DFT results

* amorphous InGaZnO4 of low density (5.53 g/cm³), In atom (with a share of the trapped electrons; neighbours O at 2.08, 2.12, 2.29 and 2.45 Å; nearest metal In at 2.75 Å; 1.55 Å from the defect) at an O vacancy (charge 0; the missing O was bonded to 2 In and 1 Ga; nearest metals In at 1.5 Å, In at 2.0 Å, Ga at 2.9 Å, Ga at 3.2 Å and In at 3.2 Å): r²SCAN (remark: such values missed their lab check, which had only other elements; a learned potential made the glass; the sign means little, as η is near 1) indium-115 quadrupolar coupling C_Q 299 MHz, electric-field-gradient (EFG) asymmetry η 1
* a-InGaZnO (In:Ga:Zn = 5:1:3), In atom (bonded to 5 O and 1 H; to 6 O without the defect; 1.97 Å from the defect) at interstitial H (charge -1; as H on metal; nearest metals Zn at 1.7 Å, In at 2.0 Å, In at 3.0 Å, Zn at 3.1 Å and In at 3.5 Å): LAK on r2SCAN geometries (remark: such values missed their lab check, which had only other elements; a learned potential made the glass; usually not the lowest form at this charge) indium-115 quadrupolar coupling C_Q -221 MHz
* a-InGaZnO (In:Ga:Zn = 4:2:3), In atom (bonded to 5 O; 3.78 Å from the defect) at interstitial H (charge +1; as a hydroxyl; nearest metals Zn at 2.5 Å, In at 2.6 Å, Ga at 2.6 Å, In at 3.3 Å and Ga at 3.4 Å): r²SCAN (remark: such values missed their lab check, which had only other elements; a learned potential made the glass; includes a lasting rearrangement of the glass) indium-115 quadrupolar coupling C_Q 211 MHz, electric-field-gradient (EFG) asymmetry η 0.76
* amorphous In-Ga oxide (In:Ga = 3:1), In atom (bonded to 5 O and 1 H; to 6 O without the defect; 1.94 Å from the defect) at an O vacancy holding one H (charge -1; as H on metal; the missing O was bonded to 1 In and 2 Ga; nearest metals Ga at 1.8 Å, In at 2.0 Å, Ga at 2.7 Å, Ga at 3.0 Å and Ga at 3.5 Å): LAK on r2SCAN geometries (remark: such values missed their lab check, which had only other elements; a learned potential made the glass; it may ionize in a larger cell; metals trap two of the electrons, and in HSE06 such forms are almost never as stable as charge +1) indium-115 quadrupolar coupling C_Q -118 MHz
* a-InGaZnO (In:Ga:Zn = 2:1:2), In atom (bonded to 6 O at 2.09 to 2.32 Å), melt-quench model no. 2, without defects: LAK on r2SCAN geometries (remark: such values missed their lab check, which had only other elements; a learned potential made the glass) indium-115 quadrupolar coupling C_Q 172 MHz
* a-In2O3, In atom (neighbours O at 2.11, 2.13, 2.16 and 2.22 Å; H at 1.83 Å; nearest metal In at 3.19 Å; 1.83 Å from the defect) at interstitial H (charge -1; as H on metal; nearest metals In at 1.8 Å, In at 2.2 Å, In at 2.8 Å, In at 3.4 Å and In at 3.5 Å): LAK on r2SCAN geometries (remark: such values missed their lab check, which had only other elements; a learned potential made the glass; usually not the lowest form at this charge) indium-115 quadrupolar coupling C_Q -125 MHz, electric-field-gradient (EFG) asymmetry η 0.50
* In-Ga-O in the amorphous phase (In:Ga at. ratio 1:1), In atom (with a share of the trapped electrons; neighbours O at 2.15, 2.24, 2.24, 2.30 and 2.44 Å; nearest metal Ga at 2.68 Å; 2.86 Å from the defect) at interstitial H (charge -1; as a hydroxyl; nearest metals Ga at 2.4 Å, Ga at 2.5 Å, Ga at 2.5 Å, Ga at 2.8 Å and In at 2.9 Å): LAK on r2SCAN geometries (remark: such values missed their lab check, which had only other elements; a learned potential made the glass; it may ionize in a larger cell; metals trap two of the electrons, and in HSE06 such forms are almost never as stable as charge +1; includes a lasting rearrangement of the glass) indium-115 quadrupolar coupling C_Q -311 MHz, electric-field-gradient (EFG) asymmetry η 0.71
* a-InGaZnO (In:Ga:Zn = 1:1:2), In atom (bonded to 6 O; to 5 O without the defect; 2.87 Å from the defect) at interstitial H (charge -1; as a hydroxyl; nearest metals Ga at 2.5 Å, Zn at 2.8 Å, In at 2.9 Å, Ga at 3.0 Å and Zn at 3.3 Å): r²SCAN (remark: such values missed their lab check, which had only other elements; a learned potential made the glass; metals trap two of the electrons, and in HSE06 such forms are almost never as stable as charge +1; includes a lasting rearrangement of the glass) indium-115 quadrupolar coupling C_Q -203 MHz, electric-field-gradient (EFG) asymmetry η 0.04